[PBE+D3(BJ)] ordered AlSe0.25S0.75 (P3m1): mass density = 2.654 g/cc, average nearest-neighbor distance ⟨dNN⟩ = 2.345 angstrom, unit-cell edge length a = 3.589 angstrom, unit cell dimension c = 15.88 angstrom, average of the 4 shortest interatomic distances from the Al site = 2.402 angstrom